Computed values

Calculations on a parallel bilayer of WS2 sliding from AbA BcB to AbA CaC stacking (at -4% biaxial strain, sites lettered from the bottom, anions in capitals) with r2SCAN+rVV10 (remark: not checked against measurements) yield a shear DW energy (FK model) of 1.022 eV/nm, a Frenkel-Kontorova tensile soliton energy of 1.625 eV/nm and a Frenkel–Kontorova soliton width for a tensile wall of 8.42 nm.

Calculations on a stack of two identically oriented MoS2 monolayers gliding from the AbA BcB to the AbA CaC arrangement (anion positions in capital letters, lowest atomic plane first) with optB86b-vdW (remark: not checked against measurements; sensitive to the choice of valence shells) yield a shear DW energy (FK model) of 0.939 eV/nm, a Frenkel-Kontorova tensile soliton energy of 1.518 eV/nm and a Frenkel–Kontorova soliton width for a tensile wall of 6.36 nm.

Calculations on parallel bilayer BN on the sliding pathway with initial state Ab Bc and final state Ab Ca (4 GPa pressure applied perpendicular to the layers, first letter is the lowest site, anion sites in capitals) with rev-vdW-DF2 (remark: not checked against measurements; sensitive to the choice of valence shells) yield a shear DW energy (FK model) of 1.029 eV/nm, a Frenkel-Kontorova tensile soliton energy of 1.647 eV/nm and a Frenkel–Kontorova soliton width for a tensile wall of 7.59 nm.

With LDA, we obtain for a ZrSe2 bilayer with antiparallel layers shifting laterally from AbC AcB to AbC BaC stacking order (8 GPa pressure applied perpendicular to the layers, first letter is the lowest site, anion sites in capitals) (remark: not checked against measurements) a shear DW energy (FK model) of 1.288 eV/nm, a Frenkel-Kontorova tensile soliton energy of 2.026 eV/nm and a Frenkel–Kontorova soliton width for a tensile wall of 3.28 nm.

With LDA, we obtain for a HfSe2 bilayer with antiparallel layers shifting laterally from AbC AcB to AbC BaC stacking order (biaxial strain of +4%, stacking sequence read from the bottom up, capital letters denote anions) (remark: not checked against measurements) a shear DW energy (FK model) of 0.608 eV/nm, a Frenkel-Kontorova tensile soliton energy of 0.905 eV/nm and a Frenkel–Kontorova soliton width for a tensile wall of 6.61 nm.

With rev-vdW-DF2, we obtain for 2L H-MoTe2 (parallel, AbA BcB → AbA CaC sliding) (anion positions in capital letters, lowest atomic plane first) (remark: not checked against measurements; sensitive to the choice of valence shells) a shear DW energy (FK model) of 0.915 eV/nm, a Frenkel-Kontorova tensile soliton energy of 1.466 eV/nm and a Frenkel–Kontorova soliton width for a tensile wall of 5.23 nm.

With r2SCAN+rVV10, we obtain for a HfS2 bilayer with antiparallel layers shifting laterally from AbC AcB to AbC BaC stacking order (2 GPa pressure applied perpendicular to the layers, first letter is the lowest site, anion sites in capitals) (remark: not checked against measurements) a shear DW energy (FK model) of 0.950 eV/nm, a Frenkel-Kontorova tensile soliton energy of 1.481 eV/nm and a Frenkel–Kontorova soliton width for a tensile wall of 5.57 nm.

With r2SCAN+rVV10, we obtain for a PtSe2 bilayer with antiparallel layers shifting laterally from AbC AcB to AbC BaC stacking order (biaxial strain of +4%, stacking sequence read from the bottom up, capital letters denote anions) (remark: not checked against measurements) a shear DW energy (FK model) of 0.992 eV/nm, a Frenkel-Kontorova tensile soliton energy of 1.543 eV/nm and a Frenkel–Kontorova soliton width for a tensile wall of 4.72 nm.

Calculations on a pair of identically oriented InSe monolayers undergoing interlayer slip from AbbA BccB to AbbA CaaC stacking (anion positions in capital letters, lowest atomic plane first) with optB86b-vdW (remark: not checked against measurements; sensitive to the choice of valence shells) yield a shear DW energy (FK model) of 0.641 eV/nm, a Frenkel-Kontorova tensile soliton energy of 1.063 eV/nm and a Frenkel–Kontorova soliton width for a tensile wall of 5.57 nm.

Calculations on a PtS2 bilayer with antiparallel layers shifting laterally from AbC AcB to AbC BaC stacking order (8 GPa pressure applied perpendicular to the layers, first letter is the lowest site, anion sites in capitals) with LDA (remark: not checked against measurements) yield a shear DW energy (FK model) of 1.691 eV/nm, a Frenkel-Kontorova tensile soliton energy of 2.813 eV/nm and a Frenkel–Kontorova soliton width for a tensile wall of 2.70 nm.

Calculations on a SnSe2 bilayer with antiparallel layers shifting laterally from AbC AcB to AbC BaC stacking order (1 GPa pressure applied perpendicular to the layers, first letter is the lowest site, anion sites in capitals) with r2SCAN+rVV10 (remark: not checked against measurements) yield a shear DW energy (FK model) of 0.928 eV/nm, a Frenkel-Kontorova tensile soliton energy of 1.510 eV/nm and a Frenkel–Kontorova soliton width for a tensile wall of 4.69 nm.

With r2SCAN+rVV10, we obtain for a stack of two identically oriented MoSe2 monolayers gliding from the AbA BcB to the AbA CaC arrangement (biaxial strain of -4%, stacking sequence read from the bottom up, capital letters denote anions) (remark: not checked against measurements) a shear DW energy (FK model) of 0.923 eV/nm, a Frenkel-Kontorova tensile soliton energy of 1.470 eV/nm and a Frenkel–Kontorova soliton width for a tensile wall of 7.73 nm.

Calculations on an α-In2Se3 homobilayer (both tetrahedrally coordinated sides at the interface) switching from AcBbA BcCaB to AcBbA CaAbC by interlayer sliding (biaxial strain of +1%, stacking sequence read from the bottom up, capital letters denote anions) with LDA (remark: not checked against measurements; a layer's own planes slip at some shifts, so it may keep its form only by symmetry) yield a shear DW energy (FK model) of 0.701 eV/nm, a Frenkel-Kontorova tensile soliton energy of 1.275 eV/nm and a Frenkel–Kontorova soliton width for a tensile wall of 5.82 nm.

With rev-vdW-DF2, we obtain for a bilayer of WSSe (S-W-Se from the bottom) on WSSe (Se-W-S from the bottom) sliding from AbA BcB to AbA CaC stacking (sites lettered from the bottom, anions in capitals) (remark: not checked against measurements; sensitive to the choice of valence shells) a shear DW energy (FK model) of 1.002 eV/nm, a Frenkel-Kontorova tensile soliton energy of 1.577 eV/nm and a Frenkel–Kontorova soliton width for a tensile wall of 6.34 nm.

With r2SCAN+rVV10, we obtain for a SnS2 bilayer with antiparallel layers shifting laterally from AbC AcB to AbC BaC stacking order (2 GPa pressure applied perpendicular to the layers, first letter is the lowest site, anion sites in capitals) (remark: not checked against measurements) a shear DW energy (FK model) of 1.057 eV/nm, a Frenkel-Kontorova tensile soliton energy of 1.719 eV/nm and a Frenkel–Kontorova soliton width for a tensile wall of 4.37 nm.

With LDA, we obtain for a bilayer of MoSSe (Se-Mo-S from the bottom) on MoSSe (S-Mo-Se from the bottom) sliding from AbA BcB to AbA CaC stacking (anion positions in capital letters, lowest atomic plane first) (remark: not checked against measurements) a shear DW energy (FK model) of 1.005 eV/nm, a Frenkel-Kontorova tensile soliton energy of 1.607 eV/nm and a Frenkel–Kontorova soliton width for a tensile wall of 5.97 nm.

With r2SCAN+rVV10, we obtain for a bilayer of α-In2Se3-type Ga2S3 (fourfold side down) on α-In2Se3-type Ga2S3 (fourfold side up) sliding from AcBbA BcCaB to AcBbA CaAbC stacking (anion positions in capital letters, lowest atomic plane first) (remark: not checked against measurements) a shear DW energy (FK model) of 0.662 eV/nm, a Frenkel-Kontorova tensile soliton energy of 1.256 eV/nm and a Frenkel–Kontorova soliton width for a tensile wall of 7.53 nm.

Calculations on a stack of two identically oriented WSe2 monolayers gliding from the AbA BcB to the AbA CaC arrangement (biaxial strain of +1%, stacking sequence read from the bottom up, capital letters denote anions) with LDA (remark: not checked against measurements) yield a shear DW energy (FK model) of 1.041 eV/nm, a Frenkel-Kontorova tensile soliton energy of 1.624 eV/nm and a Frenkel–Kontorova soliton width for a tensile wall of 5.76 nm.

Calculations on a bilayer of α-In2Se3-type Ga2Se3 (fourfold side down) on α-In2Se3-type Ga2Se3 (fourfold side up) sliding from AcBbA BcCaB to AcBbA CaAbC stacking (anion positions in capital letters, lowest atomic plane first) with optB86b-vdW (remark: not checked against measurements; sensitive to the choice of valence shells) yield a shear DW energy (FK model) of 0.613 eV/nm, a Frenkel-Kontorova tensile soliton energy of 1.155 eV/nm and a Frenkel–Kontorova soliton width for a tensile wall of 7.11 nm.